Simulation summary

At the r²SCAN level, K2NiF4-type Ba₂ZrO₄ shows a misfit strain ε on Ge(001) (optimal simple match with symmetry preserved) of 4.4 %.
According to r²SCAN, Mn₂VAl in Fm3̄m has a misfit strain ε on Ge(001) (optimal simple match with symmetry preserved) of 6.3 %.